Simulation summary

## gaseous Rh(NH2)(OAc)2, name: bis(acetato)(amido)rhodium
binary-encounter-Bethe (BEB) theory on Hartree-Fock orbitals with an ωB97M-V threshold results
remark: not checked against measurements; its ionization threshold is unsure; Hartree-Fock's electronic state may differ from DFT's
total EI cross section (10 eV): 0.213 Å²
total EI cross section (12 eV): 0.543 Å²
total EI cross section (15 eV): 1.74 Å²
total EI cross section (20 eV): 5.34 Å²
total EI cross section (30 eV): 11.9 Å²
total EI cross section (50 eV): 18.2 Å²

## gaseous AlH2I, name: dihydridoiodoaluminium
binary-encounter-Bethe (BEB) theory on Hartree-Fock orbitals with an ωB97M-V threshold results
remark: not checked against measurements
total EI cross section (10 eV): 0.0422 Å²
total EI cross section (12 eV): 0.800 Å²
total EI cross section (15 eV): 2.60 Å²
total EI cross section (20 eV): 5.18 Å²
total EI cross section (30 eV): 7.92 Å²
total EI cross section (50 eV): 9.29 Å²

## gaseous V(O)Me2, name: dimethyloxovanadium
binary-encounter-Bethe (BEB) theory on Hartree-Fock orbitals with an ωB97M-V threshold results
remark: not checked against measurements; Hartree-Fock's electronic state may differ from DFT's
total EI cross section (10 eV): 0.137 Å²
total EI cross section (12 eV): 0.439 Å²
total EI cross section (15 eV): 1.28 Å²
total EI cross section (20 eV): 3.72 Å²
total EI cross section (30 eV): 7.08 Å²
total EI cross section (50 eV): 9.95 Å²

## gaseous MgCl(NHMe), name: chloro(methylamido)magnesium
binary-encounter-Bethe (BEB) theory on Hartree-Fock orbitals with an ωB97M-V threshold results
remark: not checked against measurements
total EI cross section (10 eV): 0.296 Å²
total EI cross section (12 eV): 0.673 Å²
total EI cross section (15 eV): 2.13 Å²
total EI cross section (20 eV): 4.83 Å²
total EI cross section (30 eV): 8.28 Å²
total EI cross section (50 eV): 10.9 Å²

## gaseous AlH2(NHtBu), name: (tert-butylamido)dihydridoaluminium
binary-encounter-Bethe (BEB) theory on Hartree-Fock orbitals with an ωB97M-V threshold results
remark: not checked against measurements
total EI cross section (10 eV): 0.170 Å²
total EI cross section (12 eV): 0.568 Å²
total EI cross section (15 eV): 2.06 Å²
total EI cross section (20 eV): 5.84 Å²
total EI cross section (30 eV): 11.3 Å²
total EI cross section (50 eV): 15.6 Å²

## gaseous SiI(OMe)3, name: iodotrimethoxysilane
binary-encounter-Bethe (BEB) theory on Hartree-Fock orbitals with an ωB97M-V threshold results
remark: not checked against measurements
total EI cross section (10 eV): 0.223 Å²
total EI cross section (12 eV): 1.17 Å²
total EI cross section (15 eV): 3.15 Å²
total EI cross section (20 eV): 7.03 Å²
total EI cross section (30 eV): 13.2 Å²
total EI cross section (50 eV): 18.4 Å²

## gaseous P(vinyl)3, name: trivinylphosphine
binary-encounter-Bethe (BEB) theory on Hartree-Fock orbitals with an ωB97M-V threshold results
remark: not checked against measurements
total EI cross section (10 eV): 0.449 Å²
total EI cross section (12 eV): 1.41 Å²
total EI cross section (15 eV): 3.44 Å²
total EI cross section (20 eV): 7.16 Å²
total EI cross section (30 eV): 12.7 Å²
total EI cross section (50 eV): 17.1 Å²

## gaseous AsHMe, name: hydrido(methyl)arsenic
binary-encounter-Bethe (BEB) theory on Hartree-Fock orbitals with an ωB97M-V threshold results
remark: not checked against measurements
total EI cross section (10 eV): 0.225 Å²
total EI cross section (12 eV): 0.795 Å²
total EI cross section (15 eV): 1.84 Å²
total EI cross section (20 eV): 3.63 Å²
total EI cross section (30 eV): 5.95 Å²
total EI cross section (50 eV): 7.47 Å²

## gaseous HfCl(NH2)3, name: triamidochlorohafnium
binary-encounter-Bethe (BEB) theory on Hartree-Fock orbitals with an ωB97M-V threshold results
remark: not checked against measurements; Hartree-Fock's electronic state may differ from DFT's
total EI cross section (10 eV): 0.0428 Å²
total EI cross section (12 eV): 0.525 Å²
total EI cross section (15 eV): 2.21 Å²
total EI cross section (20 eV): 5.57 Å²
total EI cross section (30 eV): 10.1 Å²
total EI cross section (50 eV): 13.9 Å²

## gaseous RuF(CO), name: carbonylfluororuthenium
binary-encounter-Bethe (BEB) theory on Hartree-Fock orbitals with an ωB97M-V threshold results
remark: not checked against measurements; its ionization threshold is unsure; Hartree-Fock's electronic state may differ from DFT's
total EI cross section (10 eV): 0.0700 Å²
total EI cross section (12 eV): 0.367 Å²
total EI cross section (15 eV): 0.974 Å²
total EI cross section (20 eV): 2.47 Å²
total EI cross section (30 eV): 5.04 Å²
total EI cross section (50 eV): 7.44 Å²

## gaseous BMe2(NHtBu), name: (tert-butylamino)dimethylborane
binary-encounter-Bethe (BEB) theory on Hartree-Fock orbitals with an ωB97M-V threshold results
remark: not checked against measurements
total EI cross section (10 eV): 0.0960 Å²
total EI cross section (12 eV): 0.407 Å²
total EI cross section (15 eV): 1.77 Å²
total EI cross section (20 eV): 6.27 Å²
total EI cross section (30 eV): 13.1 Å²
total EI cross section (50 eV): 18.9 Å²

## gaseous CFI3, name: fluorotriiodomethane
binary-encounter-Bethe (BEB) theory on Hartree-Fock orbitals with an ωB97M-V threshold results
remark: not checked against measurements
total EI cross section (10 eV): 0.156 Å²
total EI cross section (12 eV): 1.63 Å²
total EI cross section (15 eV): 4.69 Å²
total EI cross section (20 eV): 8.81 Å²
total EI cross section (30 eV): 13.7 Å²
total EI cross section (50 eV): 16.9 Å²

## gaseous SnMe3(CH2Ph), name: (benzyl)trimethyltin
binary-encounter-Bethe (BEB) theory on Hartree-Fock orbitals with an ωB97M-V threshold results
remark: not checked against measurements
total EI cross section (10 eV): 0.650 Å²
total EI cross section (12 eV): 1.93 Å²
total EI cross section (15 eV): 4.45 Å²
total EI cross section (20 eV): 10.7 Å²
total EI cross section (30 eV): 19.5 Å²
total EI cross section (50 eV): 26.7 Å²

## gaseous IMe, name: 1,3-dimethylimidazol-2-ylidene
binary-encounter-Bethe (BEB) theory on Hartree-Fock orbitals with an ωB97M-V threshold results
remark: not checked against measurements
total EI cross section (10 eV): 0.403 Å²
total EI cross section (12 eV): 1.19 Å²
total EI cross section (15 eV): 2.41 Å²
total EI cross section (20 eV): 5.24 Å²
total EI cross section (30 eV): 9.90 Å²
total EI cross section (50 eV): 14.0 Å²

## gaseous PH2Ph, name: phenylphosphine
binary-encounter-Bethe (BEB) theory on Hartree-Fock orbitals with an ωB97M-V threshold results
remark: not checked against measurements
total EI cross section (10 eV): 0.272 Å²
total EI cross section (12 eV): 1.34 Å²
total EI cross section (15 eV): 3.12 Å²
total EI cross section (20 eV): 6.66 Å²
total EI cross section (30 eV): 11.8 Å²
total EI cross section (50 eV): 15.9 Å²

## gaseous SnHF2, name: difluorohydridotin
binary-encounter-Bethe (BEB) theory on Hartree-Fock orbitals with an ωB97M-V threshold results
remark: not checked against measurements
total EI cross section (10 eV): 0.000148 Å²
total EI cross section (12 eV): 0.169 Å²
total EI cross section (15 eV): 0.438 Å²
total EI cross section (20 eV): 1.34 Å²
total EI cross section (30 eV): 3.13 Å²
total EI cross section (50 eV): 4.76 Å²